| Crystal | Space group | Case | Functional | Remark | Result |
|---|---|---|---|---|---|
| purple gold (AuAl₂) | Fm3̄m | point defect Be_Au, chemical-potential range limited by precipitation of the pure elements or by vacancies forming spontaneously, without other compounds as competing phases | DFT-r2SCAN | not checked against measurements | solution energy of Be under Au-rich conditions, relative to bulk Be 1.74 eV; solution energy of Be under Al-rich conditions, relative to bulk Be 0.28 eV |
| dinickel silicide (Ni₂Si) | Pnma | B at a vacancy trap on the Si sublattice, relative to the defect-free crystal, B adjacent to 9 Ni, B₂H₆ as B source and H₂ as by-product, pure Si as reservoir for the removed Si | DFT-r2SCAN | not checked against measurements | heat of solution without zero-point correction 1.39 eV; heat of solution with zero-point correction 1.02 eV |
| tantalum metal (Ta) | P4₂/mnm | point defect Mnᵢ | DFT-r2SCAN | not checked against measurements | dissolution energy of Mn, referenced to bulk Mn 2.02 eV |
| zirconium monocarbide (ZrC) | Fm3̄m | point defect Si_Zr | optB86b-vdW on r2SCAN geometries | not checked against measurements | solution energy of Si relative to bulk Si and bulk Zr 5.58 eV |
| vanadium aluminium carbide (V₂AlC) | P6₃/mmc | point defect Li_V | optB86b-vdW on r2SCAN geometries | not checked against measurements | solution energy of Li relative to bulk Li and bulk V 1.91 eV |
| Bi interstitial in a-NbN | - | initial guess: largest voids, structure relaxed, mean across sites | RPBE on r2SCAN geometries | not checked against measurements; a learned potential made the glass; the glass settled further at some sites | E_sol (ref. bulk Bi) 2.62 eV |
| TiTaN2 | I41/amd | Mn on Ti's site, an ordered alloy | PBEsol on r2SCAN geometries | not checked against measurements | solution energy of Mn relative to bulk Mn and bulk Ti 3.33 eV |
| tungsten monocarbide (WC) | P6̄m2 | point defect Os_W, chemical-potential range limited by precipitation of the pure elements or by vacancies forming spontaneously, without other compounds as competing phases | RPBE on r2SCAN geometries | not checked against measurements | solution energy of Os under W-rich conditions, relative to bulk Os 1.03 eV; solution energy of Os under C-rich conditions, relative to bulk Os 0.62 eV |
| niobium subnitride (Nb₂N) | P3̄1m | point defect Sn_Nb | DFT-r2SCAN | not checked against measurements | solution energy of Sn relative to bulk Sn and bulk Nb 3.15 eV |
| vanadium mononitride (VN) | P6̄m2 | point defect Hf_V | DFT-r2SCAN | not checked against measurements | solution energy of Hf relative to bulk Hf and bulk V 0.97 eV |
| Co interstitial in a-GeO₂ | - | charge q = +3, EF − E_VBM = Eg/2, mean of the per-cell minimum-energy sites | r2SCAN+rVV10 on r2SCAN geometries | not checked against measurements; a learned potential made the glass | E_sol (ref. bulk Co) 2.50 eV; solution energy relative to a free Co atom -2.40 eV |
| Y interstitial in a-Si₂N₂O | - | charge q = +3, EF − E_VBM = Eg/2, mean of the per-cell minimum-energy sites | DD-PBE0 on r2SCAN geometries | not checked against measurements; a learned potential made the glass; the guest binds to a flaw of the glass in some cells | solution energy relative to a free Y atom -4.35 eV |
| Ir interstitial in a-Zn₂SiO₄ | - | charge q = +1, EF − E_VBM = Eg/2, mean of the per-cell minimum-energy sites | r2SCAN+rVV10 on r2SCAN geometries | not checked against measurements; a learned potential made the glass | E_sol (ref. bulk Ir) 2.11 eV; solution energy relative to a free Ir atom -5.47 eV |
| Au interstitial in a-HfSiO₄ | - | charge q = +1, EF − E_VBM = Eg/2, mean of the per-cell minimum-energy sites | DD-PBE0 on r2SCAN geometries | not checked against measurements; a learned potential made the glass | solution energy relative to a free Au atom -1.49 eV |
| Ni2Al3 | P-3m1 | Ga on Ni's site, rich limits set by the pure elements or spontaneous vacancies, ignoring other compounds | DFT-r2SCAN | not checked against measurements | solution energy of Ga under Ni-rich conditions, relative to bulk Ga 1.52 eV; solution energy of Ga under Al-rich conditions, relative to bulk Ga -0.07 eV |
| molybdenum monophosphide (MoP) | P6̄m2 | point defect Oᵢ, most favorable position, O surrounded by 3 Mo and 6 P atoms, with respect to O in gaseous O₂ | PBEsol on rescaled r2SCAN geometries | not checked against measurements | heat of solution without zero-point correction 0.31 eV; ΔE_sol (with r2SCAN ZPE correction) 0.36 eV |
| pentatitanium trisilicide (Ti₅Si₃) | P6₃/mcm | point defect La_Ti, lowest-energy inequivalent site | DFT-r2SCAN | not checked against measurements | solution energy of La relative to bulk La and bulk Ti 2.52 eV |
| titanium monosilicide (TiSi) | Pnma | point defect Beᵢ | DFT-r2SCAN | not checked against measurements | dissolution energy of Be, referenced to bulk Be 2.04 eV |
| platinum dialuminide (PtAl₂) | Fm3̄m | point defect Iᵢ, minimum-energy configuration, I_Pt plus kicked-out Pt, I coordination 8 Al + 1 Pt, off-lattice host Pt, μ_I from HI (reactant) and H₂ (product) | PBEsol on rescaled r2SCAN geometries | not checked against measurements; the lowest interstitial has a host atom off its site, which may take a high barrier to reach; in the undisturbed crystal it would dissolve less, bind to vacancies much more strongly and perhaps move faster | heat of solution without zero-point correction 1.85 eV; ΔE_sol (with r2SCAN ZPE correction) 1.86 eV |
| nickel disilicide (NiSi₂) | Fm3̄m | point defect Cuᵢ | RPBE on r2SCAN geometries | not checked against measurements | dissolution energy of Cu, referenced to bulk Cu 2.03 eV |
| Ti₂AlC (titanium aluminum carbide) | P6₃/mmc | point defect Rh_Al | PBEsol on r2SCAN geometries | not checked against measurements | solution energy of Rh relative to bulk Rh and bulk Al 0.71 eV |
| molybdenum monocarbide (MoC) | P6̄m2 | point defect Ni_C | RPBE on r2SCAN geometries | not checked against measurements | dissolution energy of Ni with bulk Ni and diamond as reference states 4.60 eV |
| divanadium nitride (V₂N) | P3̄1m | point defect Fᵢ, most favorable position, F surrounded by 6 V and 8 N atoms, with respect to F in gaseous F₂ | PBEsol on rescaled r2SCAN geometries | not checked against measurements | heat of solution without zero-point correction -0.07 eV; ΔE_sol (with r2SCAN ZPE correction) -0.05 eV |
| wolfram (W) | Pm3̄n | point defect Ti_W, lowest-energy inequivalent site | DFT-r2SCAN | not checked against measurements | dissolution energy of Ti, referenced to bulk Ti -0.45 eV |
| vitreous TiSi₂O₆ | - | one N2 molecule, lowest-energy solute site in one amorphous cell, centred 2.55 Å from the nearest atom of the solute-free host, minimum solute–host separation r(N–Ti) = 2.40 Å | r2SCAN+rVV10 | not checked against measurements; a learned potential made the glass | solution energy (relative to the free gas, negative if bound) -0.22 eV; zero-point energy correction to the solution energy 0.06 eV |
| borosilicate glass with four B to 15 Si (modelled as Si30B8O72) | - | one triplet O2 molecule, at one cell's lowest site, centred 3.22 Å from the nearest atom of the undisturbed glass, closest contact O to B 3.16 Å | r2SCAN+rVV10 | not checked against measurements; the glass is a bond-switching model; the search can miss sites where the gas takes an electron or reacts | solution energy (relative to the free gas, negative if bound) -0.29 eV; zero-point energy correction to the solution energy 0.02 eV |
| gold (Au) | Fm3̄m | point defect Co_Au | RPBE on r2SCAN geometries | not checked against measurements | dissolution energy of Co, referenced to bulk Co 0.74 eV |
| Ti interstitial in a-AlN | - | charge q = +3, EF − E_VBM = Eg/2, mean of the per-cell minimum-energy sites | PBEsol on r2SCAN geometries | not checked against measurements; a learned potential made the glass; charge or spin leaves the guest in some cells | E_sol (ref. bulk Ti) 0.81 eV; solution energy relative to a free Ti atom -5.01 eV |
| hafnium mononitride (HfN) | Fm3̄m | point defect Cdᵢ | PBEsol on r2SCAN geometries | not checked against measurements; it pushes an atom of N off its site | dissolution energy of Cd, referenced to bulk Cd 12.32 eV |
| Li interstitial in a-Ta₃₉Al₁₄N₄₇ | - | initial guess: largest voids, structure relaxed, mean across sites | PBEsol on r2SCAN geometries | not checked against measurements; a learned potential made the glass | E_sol (ref. bulk Li) -0.43 eV |
| Y interstitial in a-Si₃N₄ | - | charge q = +2, EF − E_VBM = Eg/2, mean of the per-cell minimum-energy sites | PBEsol on r2SCAN geometries | not checked against measurements; a learned potential made the glass; the guest binds to a flaw of the glass in some cells; charge or spin leaves the guest in some cells; the glass settled further in some cells | E_sol (ref. bulk Y) -0.93 eV |
| Rh interstitial in a-La₂O₃ | - | charge q = +3, EF − E_VBM = Eg/2, mean of the per-cell minimum-energy sites | DD-PBE0 on r2SCAN geometries | not checked against measurements; a learned potential made the glass; the glass settled further in some cells | solution energy relative to a free Rh atom -2.38 eV |